Calculated properties

* Mn6RuPtN2 (space group P4/mmm), (110)-plane biaxial strain: +2%, cell clamped out of plane: DFT (PBE) (remark: doubtful) DOS near E_F (about ±0.2 eV) 0.717 states/eV per atom, spin polarization ratio near the Fermi energy 16.54 %, maximum site-projected spin moment 3.331 Bohr magnetons, ΔE vs. the undeformed cell 11.09 meV atom⁻¹, average in-plane stress (σ_xx + σ_yy)/2 (tensile > 0) 7.630 GPa
* Y6InAlN8 (space group C2/m), ε_[100] = -0.75%, uniaxial: DFT (PBEsol) ΔE vs. the undeformed cell 0.693 meV atom⁻¹, uniaxial stress (tension positive) -2.227 GPa